Computed values

LaRh6Si3Sb in P-6m2, Pb substituting for Si, 1 in 9 by DFT (PBEsol) → density of states within about 0.4 eV of the Fermi level 0.426 states/eV per atom
hexagonal AlY<sub>6</sub>Sb<sub>2</sub> in #189 by TM → density of states within about 0.4 eV of the Fermi level 1.318 states/eV per atom